r2SCAN with HSE06's edges gives HfIn2RhRu2 in #123 (partner: GaN(10-10)) an n-type Schottky barrier height on GaN(10−10) (r2SCAN with HSE06 band edges) of 1.32 eV and a Schottky barrier height for holes φ_Bp at the GaN(10−10) contact, calculated with r2SCAN and HSE06 band-edge positions of 1.88 eV. r2SCAN with HSE06's edges predicts that BeNi2Zn in #123 (partner: GaN(10-10), face: (0 0 1)) has an n-type Schottky barrier height on GaN(10−10) (r2SCAN with HSE06 band edges) of 1.58 eV and a Schottky barrier height for holes φ_Bp at the GaN(10−10) contact, calculated with r2SCAN and HSE06 band-edge positions of 1.62 eV. r2SCAN with HSE06's edges gives Al2NSc6 in #225 (partner: GaN(10-10)) an n-type Schottky barrier height on GaN(10−10) (r2SCAN with HSE06 band edges) of 1.33 eV and a Schottky barrier height for holes φ_Bp at the GaN(10−10) contact, calculated with r2SCAN and HSE06 band-edge positions of 1.86 eV.